According to PBEsol, Ca₂MgCd₃ (space group P6₃/mmc, hexagonal) has a magnetic moment per atom of 0.0 μ_B/atom.

According to r²SCAN+rVV10, Na2O2 (space group P4/mbm) has a magnetic moment per atom of 0.0 μ_B/atom.

According to r²SCAN+rVV10, Ca₃Sn₄Te₇ (space group R-3m, rhombohedral) has a magnetic moment per atom of 0.0 μ_B/atom.

At the r²SCAN+rVV10 level, LiAg2IBr2 (space group I-4m2) shows a magnetic moment per atom of 0.0 μ_B/atom.

According to r²SCAN+rVV10, vanadium dioxide fluoride (space group Pna2₁, orthorhombic) has a magnetic moment per atom of 0.0 μ_B/atom.

At the r2SCAN level, LiNi2O4 (space group P2/m) (remark: the magnetic order is undecided) shows a magnetic moment per atom of 0.1 μ_B/atom.

At the r²SCAN+rVV10 level, LiBiS₂ (space group P4/nmm, tetragonal) shows a magnetic moment per atom of 0.0 μ_B/atom.

According to r2SCAN, CdIn (space group P4/mmm, tetragonal) has a magnetic moment per atom of 0.0 μ_B/atom.

At the rev-vdW-DF2 level, AlI₅ (space group P6₃/mcm, hexagonal) shows a magnetic moment per atom of 0.0 μ_B/atom.

According to r²SCAN+U, Li2VO3 (space group C2/c) (remark: the magnetic order is undecided) has a magnetic moment per atom of 0.2 μ_B/atom.

According to r2SCAN, Pt₃V₂Se₈ (space group Pbam, orthorhombic) has a magnetic moment per atom of 0.0 μ_B/atom.

At the r²SCAN+rVV10 level, BaCrF₈ (space group P-1, triclinic) shows a magnetic moment per atom of 0.1 μ_B/atom.

At the r2SCAN level, Mo₂ReTc (space group Ama2, orthorhombic) shows a magnetic moment per atom of 0.0 μ_B/atom.

According to r²SCAN+rVV10, LiGeI3 (space group P1) has a magnetic moment per atom of 0.0 μ_B/atom.

At the r2SCAN level, LuPdAs (space group P6₃mc, hexagonal) shows a magnetic moment per atom of 0.0 μ_B/atom.

According to r2SCAN, potassium aluminium molybdate (space group R-3, rhombohedral) has a magnetic moment per atom of 0.0 μ_B/atom.